Simulation summary

formula, symmetry, theory, dip position in the reflection spectrum [nm], R_min at the reflectivity dip [%]
tetragonal YPt2Zn4, P42/mnm, DFT (r2SCAN), 410, 46
orthorhombic La3MgCu3, Cmcm, DFT (r2SCAN), 390, 41
Sc4Ni3Ga, R-3m, DFT (r2SCAN), 690, 35
Y3ZrIr8, R3m, DFT (r2SCAN), 550, 64